Calculated properties

At the DFT-PBEsol level, ordered Na₀.₅Li₀.₅InTe₂ in I4̄ (remark: without LO-TO splitting) shows a maximum zone-center phonon frequency (no LO-TO splitting) of 276 cm^-1. At the DFT-HSE06 level, LaAu₂Sn₂ in P2₁/m (remark: without LO-TO splitting) shows a maximum zone-center phonon frequency (no LO-TO splitting) of 188 cm^-1.